Task: estimate the r2SCAN result for PdAu3Al4 (Cc) (remark: doubtful: the cell and its end members may not have kept one structure).
Answer: energy of mixing from AuAl and PdAl in the Pnma structure -31.34 meV/atom

Q: What does PBEsol give for PdAuAl2 (Pmn21) (remark: doubtful: the cell and its end members may not have kept one structure)?
A: The energy of mixing from AuAl and PdAl in the Pnma structure is -34.55 meV/atom.